monoclinic ordered Zr0.25Ti0.75O2 in P2, nitrogen replacing oxygen (site 3 of 4), 1 of 16 replaced by LDA+U => total spin magnetic moment of the cell 1 Bohr magnetons, largest on-site spin moment 0.628 Bohr magnetons
Li4ZrO4 in Cmcm, N substituting for O (site 1 of 2), 6.25% N by PBE => total spin magnetic moment of the cell 1 Bohr magnetons, largest on-site spin moment 0.713 Bohr magnetons
tetragonal N2ScY in P4/mmm, neutral interstitial scandium, supercell size: 32 atoms by PBEsol (remark: doubtful) => total spin magnetic moment of the cell 0.002 Bohr magnetons, largest on-site spin moment 0.000 Bohr magnetons
tetragonal BCa3N3 in P4/mmm, neutral calcium-site vacancy (6-fold site), supercell size: 28 atoms by PBEsol (remark: doubtful: the moment doesn't fit the electron count, so bands are partly filled on this k-mesh) => total spin magnetic moment of the cell 0.667 Bohr magnetons, largest on-site spin moment 0.070 Bohr magnetons
Sc2Sn2O7 in Fd-3m, neutral Sc interstitial, 44-atom cell by PBEsol (remark: doubtful) => total spin magnetic moment of the cell 0.002 Bohr magnetons, largest on-site spin moment 0.000 Bohr magnetons
rhombohedral Co2Cu3 in R-3m, nickel replacing cobalt, 25% Ni doping by PBE (remark: doubtful) => total spin magnetic moment of the cell 4.943 Bohr magnetons
orthorhombic ordered Sn0.5Si0.5O2 in Cmmm, nitrogen replacing oxygen (4-fold site), 12.5% N doping, +3% biaxial strain in the (010) plane ({110} in the parent tetragonal cell) by LDA => total spin magnetic moment of the cell 1 Bohr magnetons, largest on-site spin moment 0.732 Bohr magnetons
trigonal AlBNP in P3m1, neutral nitrogen-site vacancy, 36-atom supercell, -1% in-plane biaxial strain, (0001)-oriented in the ordered crystal's frame by PBE+D3 (remark: doubtful: the moment doesn't fit the electron count, so bands are partly filled on this k-mesh) => total spin magnetic moment of the cell 0.517 Bohr magnetons, largest on-site spin moment 0.169 Bohr magnetons
trigonal ClPZr in P3m1, neutral chlorine-site vacancy, (0001)-oriented, in-plane biaxial strain of +2.4%, supercell size 27 atoms by B3LYP (remark: doubtful) => total spin magnetic moment of the cell 0.500 Bohr magnetons, largest on-site spin moment 0.036 Bohr magnetons
rhombohedral ordered AlP0.75As0.25 in R3m, neutral phosphorus-site vacancy (site 2 of 6), supercell size: 48 atoms by r2SCAN (remark: doubtful) => total spin magnetic moment of the cell 0.334 Bohr magnetons, largest on-site spin moment 0.041 Bohr magnetons
graphite (carbon) in P63/mmc, neutral single vacancy (site 2 of 2), supercell size: 36 atoms by r2SCAN (remark: doubtful) => total spin magnetic moment of the cell 2 Bohr magnetons
tetragonal Ca2P2Zn in I4/mmm, sodium replacing calcium, 1 of 10 replaced by mBJ (remark: doubtful) => total spin magnetic moment of the cell 0.341 Bohr magnetons, largest on-site spin moment 0.038 Bohr magnetons
SrCaTi2O6 in I-42m, neutral Ca vacancy, 40-atom cell by PBE0+D3(BJ)-ATM (remark: doubtful) => total spin magnetic moment of the cell 2 Bohr magnetons
ZnSiO3 in R32, neutral Zn-on-Si antisite, 40-atom cell by PBEsol (remark: doubtful: the moment doesn't fit the electron count, so bands are partly filled on this k-mesh) => total spin magnetic moment of the cell 1.45 Bohr magnetons, largest on-site spin moment 0.148 Bohr magnetons
Cu2O in Pn-3m, neutral F interstitial, 24-atom cell by PBEsol (remark: doubtful: the moment doesn't fit the electron count, so bands are partly filled on this k-mesh) => total spin magnetic moment of the cell 0.703 Bohr magnetons, largest on-site spin moment 0.081 Bohr magnetons
trigonal barium diiodide in P31m, neutral iodine-site vacancy (4-fold site), supercell size: 27 atoms by PBE => total spin magnetic moment of the cell 1 Bohr magnetons, largest on-site spin moment 0.025 Bohr magnetons
monoclinic GeMg2N4Si in Pc, sulfur replacing nitrogen (site 1 of 4), 12.5% S doping by LDA (remark: doubtful: the moment doesn't fit the electron count, so bands are partly filled on this k-mesh) => total spin magnetic moment of the cell 0.722 Bohr magnetons, largest on-site spin moment 0.107 Bohr magnetons
MgZn3S2Se2 in P3m1, Cu substituting for Zn (next to 4 Se), 1 in 12 by PBEsol (remark: doubtful: the moment doesn't fit the electron count, so bands are partly filled on this k-mesh) => total spin magnetic moment of the cell 0.556 Bohr magnetons, largest on-site spin moment 0.159 Bohr magnetons
α-trisilicon tetranitride, bismuth replacing silicon (site 1 of 2), 1 of 12 replaced by LDA => total spin magnetic moment of the cell 0.999 Bohr magnetons, largest on-site spin moment 0.151 Bohr magnetons
WMoS3Te in P3m1, As substituting for Te (next to 3 Mo), 16.7% As by LDA (remark: doubtful) => total spin magnetic moment of the cell 0.000 Bohr magnetons, largest on-site spin moment 0.000 Bohr magnetons
trigonal ordered Sn0.25Si0.75 in P3m1, phosphorus replacing tin, 1 of 9 replaced by PBE (remark: doubtful: the moment doesn't fit the electron count, so bands are partly filled on this k-mesh) => total spin magnetic moment of the cell 0.650 Bohr magnetons, largest on-site spin moment 0.009 Bohr magnetons
trigonal AlIn2NP2 in P3m1, neutral aluminum-site vacancy, supercell size: 24 atoms by PBE (remark: doubtful) => total spin magnetic moment of the cell 0.034 Bohr magnetons, largest on-site spin moment 0.002 Bohr magnetons
Zn2SnGeO6 in R3, neutral Zn-on-Ge antisite, 40-atom cell by PBE+D3 => total spin magnetic moment of the cell 2 Bohr magnetons, largest on-site spin moment 0.190 Bohr magnetons
tetragonal La2N4O3Si3 in P-421m, boron replacing silicon (next to 4 N), 8.33% B doping by SCAN => total spin magnetic moment of the cell 1 Bohr magnetons, largest on-site spin moment 0.164 Bohr magnetons
rhombohedral B2MgO6Ti in R-3, bismuth replacing titanium, 1 of 4 replaced by PBEsol => total spin magnetic moment of the cell 1 Bohr magnetons, largest on-site spin moment 0.194 Bohr magnetons
HfZrTi2O8 in C222, neutral Ti vacancy, 36-atom cell by PBEsol => total spin magnetic moment of the cell 2 Bohr magnetons
rhombohedral Bi2GaO6Sc in R3, lead replacing bismuth (site 1 of 2), 1 of 8 replaced by PBEsol => total spin magnetic moment of the cell 0.997 Bohr magnetons, largest on-site spin moment 0.197 Bohr magnetons
trigonal In4S2SeTe in P3m1, antimony replacing tellurium, at a (0001) biaxial strain of -1.5% (ordered structure's axes), site fraction 1/4 by PBE+D3(BJ) (remark: doubtful: the moment doesn't fit the electron count, so bands are partly filled on this k-mesh) => total spin magnetic moment of the cell 0.556 Bohr magnetons, largest on-site spin moment 0.125 Bohr magnetons
ilmenite-type MnGeO3 in R-3, Sb substituting for Ge, 1 in 8 by mBJ => total spin magnetic moment of the cell 1 Bohr magnetons, largest on-site spin moment 4.595 Bohr magnetons
stishovite (silicon(IV) oxide) in P42/mnm, niobium replacing silicon, 1 of 8 replaced by PBEsol => total spin magnetic moment of the cell 1 Bohr magnetons, largest on-site spin moment 0.730 Bohr magnetons
MoS5SeW2, bromine replacing sulfur (site 4 of 5) in a sheet, 1 of 15 replaced by PBE => total spin magnetic moment of the cell 1 Bohr magnetons, largest on-site spin moment 0.363 Bohr magnetons
SnF4 in I4/mmm, In substituting for Sn, 1 in 5 by LDA => total spin magnetic moment of the cell 1 Bohr magnetons, largest on-site spin moment 0.249 Bohr magnetons